{"compound": "W(NtBu)2(NMe2)2 adsorbed on α-cristobalite SiO2(101) with 2.4 OSiMe3 and 2.4 OH per nm²", "system": "non-dissociative adsorption, θ = 0.61 nm⁻²", "method": "ωB97M-V//r2SCAN+rVV10", "remark": "not checked against measurements; one of several forms of this termination", "binding energy to the surface (negative if bound) [eV]": -0.99}